InAlP2 (P-4m2), Au on In's site / r2SCAN with HSE06 band edges (remark: spin-orbit coupling matters here, and is left out; less sure for a partly filled d or f shell) / trap level Et − Ev (+/0) 0.35 eV / trap depth Ec − Et (+/0) 1.92 eV / trap level Et − Ev (0/-) 0.73 eV / trap depth Ec − Et (0/-) 1.54 eV / trap level Et − Ev (-/2-) 1.33 eV / trap depth Ec − Et (-/2-) 0.93 eV
clean (110) surface of molybdenum, C atom (bonded to H and 2 C, and to 3 Mo of the surface) of intact adsorbed Ru(EtCp)2, adsorbate coverage of 0.89 per nm² / RPBE ΔSCF on r2SCAN+rVV10 geometries (remark: not checked against measurements; partly dissociated, with a bond stretched by over 18%) / EB(C 1s) + Φ(adsorbate-free surface) − EB(C 1s of C bonded to H, 2 C and Ru in gaseous Ru(EtCp)2, heavy neighbors at 1.43, 1.43 and 2.18 Å) -0.84 eV
isolated Pt adatom on Au(111) under 3% biaxial tensile strain / transition-state theory on RPBE with r2SCAN+rVV10's prefactor (remark: not checked against measurements) / per-path rate constant for hopping in the lowest-barrier direction at 25 °C 2.1e+09 s⁻¹ / per-path rate constant for hopping in the lowest-barrier direction at 100 °C 8.8e+09 s⁻¹ / per-path rate constant for hopping in the lowest-barrier direction at 250 °C 4.4e+10 s⁻¹ / per-path rate constant for hopping in the lowest-barrier direction at 400 °C 1.1e+11 s⁻¹
intermediate of the gas-phase abstraction Ta(CH3)3Cl2 + SiCl3 → Ta(CH3)3Cl + SiCl4, doublet, with both the old and the new bonds, off the path / PBE0-D3(BJ)//ωB97X-D3(BJ) (remark: not checked against measurements; strong spin-orbit coupling is left out) / enthalpy change from the free reactants at 298 K -20.7 kJ mol⁻¹
a-Si3N4 with 4.3 F/nm² and 4.3 NH/nm², O atom (in CO; bonded to C) of reacted CO (inserted into a surface Si-N bond), adsorbate coverage of 0.86 per nm² / HSE06 ΔSCF on r2SCAN+rVV10 geometries (remark: its lab check passed, but had no case like this; one small patch, and a learned potential made the glass; the surface is metastable, as it has a lower form; other products may be lower) / EB(O 1s) (adsorbate-free surface E_vac = 0, calibrated to one experimental line) 535.90 eV
Zn vacancy with added 2 H near the interface of amorphous Al2O3 on ZnO(11-20), ZnO side of interface 1, d = 2.3 Å / r2SCAN meta-GGA (remark: one site in one model; one charge is only metastable; the same calculation in HSE06 missed its lab check) / thermodynamic charge transition level ε(+2/0) referenced to the ZnO valence band maximum -0.18 eV / thermodynamic charge transition level ε(+1/0) referenced to the ZnO valence band maximum -0.44 eV
CCCHCO(ads) → CHCC(ads) + CO(ads) on Rh(100) / rev-vdW-DF2 (remark: this method missed its lab check) / activation barrier relative to the adsorbed reactant 0.50 eV
ZnSe, F dopant on a Se site (F_Se), defect charge +1, F relaxes away from the ideal site / r2SCAN meta-GGA (remark: rough, as a distortion around the defect is nearly unstable) / F–Zn bond-stretching force constant k (2 closest Zn among the neighbours of F and of its original site) 3.1 eV/Å² / F–Zn bond-stretching force constant (3rd to 4th closest Zn atoms among the neighbours of F and of its original site) -0.5 eV/Å²
isolated slab with 8 metal-atom layers built from bulk ferroelectric Pca21 HfO2 in the (011) orientation, 1×2 slab, polar c axis, OH⁻ and H⁺ adsorbed on the positive and negative faces respectively, 1 of each per 74 Å² cell / r2SCAN+rVV10 (remark: not checked against measurements; the bare film is only metastable; sensitive to the arrangement of H) / shift in bulk-based ionization potential from the bare-slab value (averaged over both surfaces) 0.49 eV
Ir(111) surface with a 1/4 ML (2×2) oxygen overlayer in fcc hollow sites, C atom (bonded to 2 H and 2 C) of intact adsorbed EtCOOH, adsorbate coverage of 0.98 per nm² / r2SCAN on r2SCAN+rVV10 geometries (remark: at best metastable, as a reacted form is lower) / atoms-in-molecules (AIM) charge on C in the ground state 0.07 e
HfO2:(Sc,Mo) in the polar Pca2₁ phase, on 6.25% and 3.12% of cation sites respectively, cell relaxed to zero stress, single Hf29Sc2MoO64 SQS, all units switched together via the tetragonal structure / DFT-LDA (remark: the same calculation in r2SCAN+rVV10 missed its lab check; real films switch at far lower fields) / intrinsic coercive field from the maximum slope of the switching path, forward 16.3 MV/cm / Ec (intrinsic, max. path slope, backward) 16.6 MV/cm
gaseous SiN, name: silicon mononitride / binary-encounter-Bethe (BEB) theory on G0W0 levels//ωB97X-D3(BJ) (remark: not checked against measurements) / electron energy E_max at peak ionization cross section 64 eV
SiI2OCH(CH3)2* decomposition to SiIOCH(CH3)2* + I* on the Si termination of C49-TiSi2(021) in the a < c < b cell setting / harmonic transition-state theory on RPBE//rev-vdW-DF2 (remark: the saddle is mainly another motion than the bond's breaking) / log10 of the rate constant of the forward reaction in s⁻¹ at 200 °C 9.9 / log10 of the rate constant of the forward reaction in s⁻¹ at 300 °C 10.2 / log10 of the rate constant of the forward reaction in s⁻¹ at 400 °C 10.5 / log10(k_rev/s⁻¹) at 300 °C, per site at unit coverages 4.0
wurtzite GaN (P63mc), B on Ga's site next to Mn on Ga's site, charge 0, spin 2, about C1 symmetry, nucleus: Ga with 4 N at 1.93 to 1.96 Å, 3.28 Å from the atom with the most spin / HSE06 hybrid DFT (remark: the isotropic part lacks core polarization) / gallium-69 hyperfine parameter along the principal axis of weakest coupling 12.5 MHz / middle principal value of A(⁶⁹Ga) by magnitude 13.1 MHz / ⁶⁹Ga A-tensor eigenvalue of largest magnitude 15.7 MHz
aqueous conversion of [TiO(C2H6O2)(H2O)3]²⁺ (distorted octahedral, singlet, ligand bound by 2 alcohol OH, protonated at coordinated alcohol O ×2) to [TiO(C2H6O2)(H2O)4]²⁺ (octahedral, singlet, ligand bound by 1 alcohol OH, protonated at alcohol O and coordinated alcohol O), balanced by liquid water; ligand, in any protonation state: ethylene glycol / ωB97M-V/SMD//B3LYP-D4 with no outer waters (remark: not checked against measurements) / ΔG°(25 °C) 14.5 kJ mol⁻¹
clean hexagonal La2O3(0001), Cl atom (in Cl4Si2; bonded to Si, and to La of the surface; one of 2 alike) of reacted Si2Cl6 (split into Cl4Si2 (on La and O) and 2 × Cl (on La)), adsorbate coverage of 0.83 per nm² / r2SCAN ΔSCF on r2SCAN+rVV10 geometries (remark: not checked against measurements; other products may be lower; a little less sure, as it converged slowly) / Cl 2p3/2 BE shift (reference: Cl attached to Si in Si2Cl6 vapor) -2.23 eV / final-state term of ΔBE(Cl 2p3/2) vs. gas-phase Si2Cl6 (reference Cl bonded to Si) -1.11 eV
ordered Ga0.5Al0.5Sb (P-4m2), P dopant on an Al site (P_Al), ordered alloy, under the most favorable growth conditions for the defect, Δμ_P = -0.98 eV and Δμ_Al = -0.48 eV relative to the elemental phases / r2SCAN+rVV10 with HSE06 band edges (remark: not checked against measurements) / formation energy at the VBM for charge state +2 1.73 eV / formation energy at the VBM for charge state +1 2.06 eV / formation energy at the VBM for charge state 0 2.78 eV / formation energy at the VBM for charge state -1 4.07 eV / formation energy at the VBM for charge state -2 5.35 eV / E_form (EF at midgap) 2.61 eV
4H-SiC (P63mc), Sc on Si's site next to Sc on Si's site, 4H polytype, charge -1, spin 1/2, on the quasi-cubic site of Si and the quasi-cubic site of Si, about C1 symmetry, nucleus: C with 2 Si at 1.81 to 1.82 Å and 2 Sc at 2.09 to 2.12 Å, with the most spin / DD-PBE0 on HSE06 geometries / A_iso(¹³C) 33.1 MHz / dipolar part of the ¹³C hyperfine interaction, (A∥ − A_iso)/2 49.0 MHz / N↑ − N↓ in the atom's Voronoi cell 0.527 electrons
gas-phase ligand-exchange reaction ZrHCl3 + BH3 → ZrH2Cl2 + BH2Cl / ωB97X-D3(BJ) / ΔSr(T = 298 K, P = 1 bar) 18.3 J/(mol K) / zero-point energy correction to the reaction enthalpy -1.7 kJ mol⁻¹
an SnS-type monolayer of SiGeTe2 (Si and Te above, Ge and Te below), lowest form kept from a search in a 2×2 cell, on the polar form's lattice, space group Pm / r2SCAN+rVV10 (remark: not checked against measurements; only roughly relaxed, and may have returned to the polar or another known form) / magnitude of ΔV across it 0.19 V / thickness between the outermost atomic planes 2.90 Å
InGaZnO4 (R3m) with As on 11.1% of the Zn sites (1.4×10²¹ cm⁻³), crystal with Ga and Zn in separate layers, periodic array of neutral dopants, at the undoped r2SCAN lattice, site symmetry 1, no spin-orbit coupling / LAK on r2SCAN geometries (remark: not checked against measurements; another form is close in energy, and other methods may prefer it) / zone-folding-corrected Fermi velocity ratio vF(doped)/vF(undoped band) 0.94 / spectral weight of the unfolded band at the Fermi surface 87 % / projection of the band onto As atoms at the Fermi surface 1.7 % / contribution of the replaced host atom to the band at the Fermi surface before doping 0.9 %
amorphous oxide of Ga and Zn in the atomic ratio 5:1, O atom (neighbours Ga at 1.90 Å (which has 5 O), Ga at 1.95 Å (6 O), Zn at 1.97 Å (4 O); 2.69 Å from the defect) at interstitial H (charge -1; as H on metal; nearest metals Ga at 1.5 Å, Zn at 2.0 Å, Ga at 3.0 Å, Ga at 3.3 Å and Ga at 3.3 Å) / r2SCAN meta-GGA (remark: such values missed their lab check; a learned potential made the glass; usually not the lowest form at this charge; includes a lasting rearrangement of the glass) / ¹⁷O C_Q 6.06 MHz / quadrupolar asymmetry 0.28
a free-standing (001) film of 6 cation layers cut from monoclinic (P21/c) Hf0.5Zr0.5O2, Hf and Zr in alternate planes, 2×1 cell, bare, doped with 1 Sr for Hf and 1 O vacancy per 53 Å² cell, dopants in the middle layers / r2SCAN on r2SCAN+rVV10 geometries (remark: not checked against measurements; its sign can depend on which middle layer the dopants took) / doping-induced change in the vacuum-level step (face with the higher undoped vacuum level minus face with the lower) -0.57 eV
the reaction cyclo[CCCCHCH]* → CCHCHCC* on Si/Ti-terminated Ti5Si3(0001) / harmonic transition-state theory on r2SCAN+rVV10//rev-vdW-DF2 (remark: the same calculation in rev-vdW-DF2 missed its lab check on barriers; run without spin, with rev-vdW-DF2's change with spin added; the program warned about an electronic state) / log10 of the rate constant of the forward reaction in s⁻¹ at 200 °C -1.7 / log10 of the rate constant of the forward reaction in s⁻¹ at 300 °C 1.0 / log10 of the rate constant of the forward reaction in s⁻¹ at 400 °C 2.8 / base-10 logarithm of the reverse reaction rate constant in s⁻¹ at 300 °C 7.7